- Ti(N(CH3)2)Cp(NH) adsorbed on N/Ti-terminated TiN(100): rev-vdW-DF2 shortest adsorbate-to-substrate Ti–N bond distance 2.03 Å, minimum Ti-Ti bond length between adsorbate and surface 2.83 Å, shortest adsorbate-to-substrate N–Ti bond distance 2.01 Å, length of the longest Ti-N bond within the adsorbed species 2.11 Å, length of the longest C-N bond within the adsorbed species 1.47 Å, length of the longest Ti-C bond within the adsorbed species 2.43 Å
- TiBr4 adsorbed on bare cubic TaN(100), distorted, coverage 0.65 per nm², intact: rev-vdW-DF2 (remark: the thin slab distorts; the surface is metastable, as it has a lower form) shortest Ti(adsorbate)-N(surface) bond length 2.01 Å